Calculated properties

underdense amorphous InGaZnO4 of density 5.53 g/cm³, O atom (bonded to 1 Ga and 2 Zn; 3.21 Å from the defect) at an O vacancy holding one H (charge -1; as H on metal; the missing O was bonded to 2 In and 1 Ga; nearest metals In at 1.9 Å, Ga at 1.9 Å, In at 2.1 Å, Zn at 3.9 Å and Zn at 3.9 Å)
functional: r2SCAN meta-GGA
remark: not checked against measurements; a learned potential made the glass; metals trap two of the electrons, and in HSE06 such forms are almost never as stable as charge +1; without the cell's charged background, about 0.2 eV higher per unit of positive charge; with the core hole its sign may differ
initial-state O 1s binding-energy shift (relative to its element's mean in the defect-free film): -0.53 eV
initial-state O 1s binding-energy shift (relative to the same atom without the defect): -0.03 eV